Computed values

r2SCAN+rVV10 predicts that the etch step (*O)3SiF + ClF3(g) → (*O)2SiF2 + *OClF2 (ClF3 breaking the Si-O back bond) on a-SiO₂ with a surface fluorine concentration of 4.1 at./nm² (fourfold-coordinated Si, initially 1.56 Å from F and 1.61/1.62/1.64 Å from its O neighbors, 1.64 Å bond dissociates, 1.45 nm² simulation cell) (remark: one patch of a glass that a learned potential made; one site of one small amorphous model; the surface is metastable, as it has a lower form; so low a frequency is only rough) has a lower limit of the transition-state imaginary vibrational frequency of 62 cm^-1. transition-state theory on PBEsol with r2SCAN+rVV10's prefactor predicts that a lone Ge ad-atom on Pt(111) (remark: the same calculation in r2SCAN+rVV10 missed its lab check on barriers) has a hopping rate per path in the easiest direction at 25 °C of 1.5e+08 s⁻¹, a hopping rate per path in the easiest direction at 100 °C of 1.1e+09 s⁻¹, a hopping rate per path in the easiest direction at 250 °C of 1e+10 s⁻¹ and a hopping rate per path in the easiest direction at 400 °C of 3.5e+10 s⁻¹. LC-ωPBE-D3(BJ)/SMD//B3LYP-D4 predicts that Ge-O bond cleavage in Ge(OH)₃-OGe(OH)₃ by (COOH)2(aq), with Ge(OH)₃-OGe(OH)₃ as a model cluster for GeO₂ (3 additional explicit water molecules, 1 M etchant, associative pathway, not the lowest path found) (remark: this method missed its lab check) has a ΔG‡ at 25 °C (maximum rise in G from the reactants or any prior minimum) of 59.7 kJ mol⁻¹. DD-RSH-CAM gives Coᵢ in normal spinel magnesium aluminium oxide (remark: a lower state may be missing; this method missed its lab check) a lowest stable charge state of -1 e.